Calculated properties

We ran DFT-r2SCAN on F on the O site neighboring a vacancy on the O sublattice in wurtzite zinc monoxide (defect charge of +1) (remark: such values missed their lab check) and found that its initial-state O 1s core-level binding energy shift relative to the pristine crystal, averaged over 2 atoms at 2.7 Å from the defect center (lower value of 2 inequivalent site types at that distance) is 0.47 eV, its mean O 1s BE shift vs. defect-free bulk in the initial-state approximation (2 atoms 2.7 Å from the defect centre, higher-valued of 2 groups at this distance) is 0.54 eV, its initial-state shift in O 1s core-electron binding energy (ΔCEBE) from its perfect-crystal value, for a single atom 4.0 Å from the defect center is 0.42 eV, its initial-state O 1s core-level shift (CLS) in binding energy vs. pristine bulk, mean over 2 atoms 4.2 Å from the defect centre is 0.34 eV and its initial-state shift in O 1s core-electron binding energy (ΔCEBE) from its perfect-crystal value, for a single atom 4.6 Å from the defect center is 0.39 eV.
We ran LAK + Boltzmann transport with a constant mean free path on KCu4Se3 (No. 123) (r²SCAN geometry) (remark: the same calculation in r2SCAN missed its lab check; so anisotropic that a polycrystal's value can lie far from the mean) and found that its apparent carrier concentration from the magnitude of the mean Hall coefficient at 295 K is 0.641 ×10²² cm⁻³ and its μ_H(295 K) per nm of mean free path is 3.02 cm²/(V s).
We ran optB88-vdW//rev-vdW-DF2 on the reaction 2/3 Ru3(CO)12(g) + 3/2 Si2H6(g) → Ru2Si3(s) + 8 CO(g) + 9/2 H2(g) (remark: this method missed its lab check, putting depositions too far uphill) and found that its reaction energy (electronic) is 3.04 eV, its reaction Gibbs energy at 200 °C with all gaseous species at partial pressures of 1 bar is -4.02 eV, its reaction Gibbs energy at 300 °C with all gaseous species at partial pressures of 1 bar is -5.35 eV and its reaction Gibbs energy at 400 °C with all gaseous species at partial pressures of 1 bar is -6.67 eV.
When a surface Si atom (bonded to 3 Si, and to Cl of the adsorbate; 0.4 Å below the adsorbate-free surface's top heavy atom; one of 4 alike) beside reacted GeCl4 (split into Cl2Ge (on Si) and 2 × Cl (on Si)) on bare Si(100) slab with p(2×2) dimer buckling (at a coverage of 0.85/nm²) is calculated with r2SCAN ΔSCF on r2SCAN+rVV10 geometries (remark: its lab check passed, but had no case like this; other products may be lower), the Si 2p3/2 XPS binding energy referred to the vacuum level of the surface before adsorption and calibrated to a single measured peak is 105.02 eV, the binding energy offset of the silicon 2p3/2 photoemission peak from the substrate's own peak is 0.77 eV, the initial-state component of the Si 2p3/2 binding energy shift with respect to the substrate line is 0.76 eV and the final-state (screening) contribution to the Si 2p3/2 binding energy shift from the substrate line is 0.01 eV.
When H atom transfer from adsorbed CH2CHCHCHCCH to the Al-terminated θ-CuAl2(001) surface, leaving CHCHCHCHCCH* is calculated with harmonic transition-state theory on optB88-vdW//rev-vdW-DF2 (remark: the same calculation in rev-vdW-DF2 missed its lab check on barriers), the 200 °C forward rate constant, log10(k/s⁻¹) is 0.8, the 300 °C forward rate constant, log10(k/s⁻¹) is 2.9, the 400 °C forward rate constant, log10(k/s⁻¹) is 4.5, the base-10 logarithm of the per-site reverse rate constant in s⁻¹ at 300 °C and unit coverages is 0.5 and the log₁₀ of the surface reaction probability per collision from the gas phase at 300 °C is 0.0.
When the gas-phase reaction Pt(MeCp)Me3 + NH3 → PtMe3(NH2) + MeCpH is calculated with PBE0-D3(BJ) (remark: not checked against measurements), the 298 K reaction enthalpy is 162.2 kJ/mol and the ΔS_rxn at 298 K and 1 bar is 44 J/(mol K).
We ran CCSD(T)//ωB97X-D3(BJ) on the gas-phase ion-pair formation e⁻ + RuCl2Br → RuClBr⁺ + Cl⁻ + e⁻ (remark: not checked against measurements) and found that its thermochemical threshold E_th(0 K) is 8.47 eV.
When gaseous PtCl(CO) (name: carbonylchloroplatinum) is calculated with ωB97M-V//ωB97X-D3(BJ), the contribution of platinum 5d atomic orbitals to the molecular orbital holding the excess electron in the relaxed anion is 50 %, the contribution of platinum 6s atomic orbitals to the molecular orbital holding the excess electron in the relaxed anion is 43 % and the root-mean-square (RMS) radius of the orbital occupied by the extra electron in the geometry-optimized anion is 1.5 angstrom.
When an O atom (bonded to 1 In and 2 Ga; to 2 In and 2 Ga without the defect; 3.32 Å from the defect) at interstitial H (charge -1; as H on metal; nearest metals Ga at 1.7 Å, In at 2.0 Å, Ga at 3.3 Å, In at 3.3 Å and In at 3.4 Å) in In-Ga-O in the amorphous phase (In:Ga at. ratio 1:1) is calculated with HSE06 on r2SCAN geometries (remark: such values missed their lab check; a learned potential made the glass; usually not the lowest form at this charge), the ¹⁷O NMR quadrupolar coupling parameter C_Q is -2.98 MHz.
We ran RPBE//rev-vdW-DF2 on the reaction Mo((CH3)3CN)2(N(CH3)2)2* → Mo((CH3)3CN)2(CH3NCH2)(N(CH3)2)* + H* on Mo(110) and found that its E_a from the adsorbed reactant is 0.48 eV and its transition-state energy relative to the gas-phase reactant is 0.05 eV.
We ran r2SCAN+rVV10 on wurtzite AlN with 8.33% Y on the cation sublattice (no applied stress, one quasirandom Al44Y4N48 supercell, single-domain homogeneous reversal by way of the h-BN-type structure) and found that its volume per cation site (TS) is 20.66 Å3, its ratio of lattice constants c/a at the transition state is 1.282 and its calculated band-gap energy (at the transition state) is 3.32 eV.
We ran HISS + one-dimensional multiphonon theory with HSE06 coupling on B on the Si site neighboring a vacancy on the Si sublattice in 4H-carborundum (Si(h)–Si(h) pair, M = 3 μB (q = -2), M = 2 μB (q = -3), metastable at q = -3) (remark: the spin is unsure; the pair isn't bound at some charges; from an extrapolated curve; such values missed their lab check badly, and real capture can be far faster) and found that its direct MPE electron capture cross section at 300 K (initial charge -2) is 1.2e-19 cm².
When wurtzite AlN with 16.7% Mg and 16.7% Ti on the cation sublattice ((0001) film, in-plane biaxial strain +1%, a single quasi-random Al32Mg8Ti8N48 configuration) is calculated with DFT-r2SCAN (remark: not checked against measurements), the static dielectric constant perpendicular to c at fixed strain is 9.52 and the static k value along c at fixed strain is 12.18.
We ran r2SCAN on r2SCAN+rVV10 geometries on the reaction Si-H + CH3OH → Si-OCH3 + H2 of one molecule with one Si-H bond in hydrogenated silicon nitride glass (SiN:H, H atomic fraction 20%) represented by Si44N62H26 (single site chosen for low TS energy, bond length: 1.48 Å, attacked Si coordination: 1 H + 3 N, leaving H coordination: 1 Si) (remark: not checked against measurements; the glass is a bond-switching model) and found that its insertion energy of the intact molecule from the gas phase to a site beside the bond in the empty glass is -0.48 eV.
We ran PBE0-D3(BJ) on r2SCAN+rVV10 geometries on the reaction Si-N + NH3 → Si-NH2 + H-N of one molecule with one Si-N bond in Si2N2O glass (one site chosen for a low TS energy: bond length 1.76 Å, Si under attack bound to 2 O and 2 N, departing N bound to 3 Si at 116° and 130° from the bond) (remark: not checked against measurements; a learned potential made the glass) and found that its insertion energy of the intact molecule from the gas phase to a site beside the bond in the empty glass is -0.31 eV.
When slip by 1/2[1-10] on (111) in Ge (Fd-3m) (in the shuffle set, under 3% tensile strain along the plane's normal, counting the work against that constant stress) is calculated with PBEsol on r2SCAN geometries (remark: not checked against measurements), the γ_usf, relaxed parallel as well as perpendicular to the slip plane is 1079 mJ/m².
We ran transition-state theory on ωB97M-V//r2SCAN+rVV10 on SiH3(NSi2H6) adsorbed on model SiOCH: methylated a-SiO2, 2.8 Si-CH3 nm⁻², 1.4 OH nm⁻² (supercell area of 1.45 nm²) (remark: not checked against measurements; one patch of a glass that a learned potential made; the slab may have a lower form) and found that its activation energy of non-dissociative desorption at 250 °C (Arrhenius) is 0.51 eV, its log10 of the rate coefficient for molecular desorption in s⁻¹ at 150 °C is 10.6, its log10 of the rate coefficient for molecular desorption in s⁻¹ at 250 °C is 11.8, its log10 of the rate coefficient for molecular desorption in s⁻¹ at 350 °C is 12.5 and its log10 of the rate coefficient for molecular desorption in s⁻¹ at 450 °C is 13.1.
We ran DFT-r2SCAN on a native Ni interstitial in Ni5Al3 (No. 65) (with lattice parameters ordered a < b) (remark: this method missed its lab check on diffusion in compounds) and found that its migration barrier along the a axis is 0.57 eV, its E_a for diffusion ∥ a, including the formation energy, stoichiometric material at 300 °C is 4.36 eV, its E_m (∥ a) from the lowest metastable minimum on the path is 0.19 eV, its migration barrier along b is 0.46 eV, its E_f + E_m for diffusion along [010], stoichiometric crystal at 300 °C is 4.26 eV and its c-axis migration barrier is 0.46 eV.
When the gas-phase reaction SiI3OCH3 → SiIOCH3 + I2 is calculated with ωB97M(2)//PBE0-D3(BJ) (remark: not checked against measurements), the ΔH_r(T = 298 K) is 276.8 kJ/mol.
When the O interstitial at the (2 -3 5)/(-1 0 -1) asymmetric GB (104°) of NiSi (MnP structure) (site no. 49 of 156 in order of increasing energy from a machine-learning potential, 0.79 solutes per nm²) is calculated with r2SCAN + Landauer transport (remark: this method missed its lab check on pure metals' clean boundaries; may depend on the cell's size; may not be converged), the impurity-induced excess boundary resistance (resistance × area) is 0.090 fΩ m², the AR is 2.02 fΩ m², the mean electron reflectivity seen from the (2 -3 5) grain is 53.1 %, the mean electron reflectivity seen from the (-1 0 -1) grain is 56.6 % and the G/A (Landauer) is 0.2709 ×10¹⁵ S/m².
We ran DFT-PBEsol on a perovskite cell of 8 SrTiO3 units with 4 of its strontium atoms replaced by barium (one quasi-random cell, (001) film at +2% biaxial strain, space group Ama2) (remark: not checked against measurements; for one orientation of the dopants) and found that its minimum Γ-point optical phonon wavenumber (40-atom cell, without LO/TO splitting) is 75 cm^-1 and its highest Γ-point optical phonon frequency (40-atom cell, without LO-TO splitting) is 791 cm^-1.
When a Ga antisite on the N site in wurtzite gallium mononitride (No. 186) (total spin moment of 0 μB in the +4 charge state and 1 μB in the +3 charge state) is calculated with HISS (remark: one charge is never the lowest (negative U); an unsure charge correction; such barriers missed their lab check, and real ones can be far lower), the Marcus barrier for conduction-band electron capture by the +4 charge state is 1.26 eV, the classical barrier to hole trapping by the defect in charge state +3, from configuration-coordinate curves is 0.15 eV and the Marcus barrier height for hole trapping at the defect with charge +3 is 0.12 eV.
We ran DD-PBE0 on a-In-Ga-Zn-O (In:Ga:Zn = 4:1:1) containing an O_i defect (where, in charge state 0, a peroxide bond joins an O lying 2.12 and 2.29 Å from two In atoms to an O lying 2.07 Å from Ga and 2.17 and 2.49 Å from two In atoms) (remark: a learned potential made the glass; not checked against measurements, and a related check on crystals missed; one site in one model; includes a lasting rearrangement of the glass) and found that its transition level (0/2-) below E_c is 1.16 eV and its transition level (0/2-) above E_v is 1.82 eV.
We ran HSE06 on r2SCAN geometries on Fd-3m Ge_(1−x)In_x with x = 1.85% (8.1×10²⁰ substitutional In atoms per cm³) (neutral dopants in a periodic supercell, undoped r2SCAN lattice parameters, without SOC, CBM taken at L) (remark: not checked against measurements) and found that its energy of the zone-centre electron valley measured from the conduction-band edge, without doping is -0.035 eV, its dopant-induced change in the offset of the zone-center conduction valley from the band edge is 0.001 eV, its CBM-referenced energy of the pristine host's conduction valley at 0.81 of the Γ→X path is 0.318 eV and its change in E_valley − E_c on doping for the conduction valley at k = 0.81 ΓX is -0.016 eV.